Simulation summary

Task: estimate the PBEsol result for tetragonal Ni2CoFe2 [I4mm].
Answer: volume 10.7 Å^3/atom